Calculated properties

crystal	space group	method	remark	result
CsVS2O8	C2/m	r²SCAN	-	magnetic moment per atom 0.17 μB/atom
FeNi2Au	R-3m	GGA-PBEsol	-	mean density of states in a window of roughly ±0.2 eV centred on EF 0.906 states/eV per atom; average band velocity magnitude at EF 3.645 10⁵ m/s; near-EF spin polarization -63.21 %; maximum local spin moment 2.707 μ_B; orbital magnetic moment of the most magnetic element 0.060 μ_B
CTe2	Cmce	r2SCAN+rVV10	-	median optical transition energy 2.309 eV
Pb2HgSnTe4	P2/m	LDA	doubtful: it includes the strain energy of another functional's geometry	E_form -0.22 eV per atom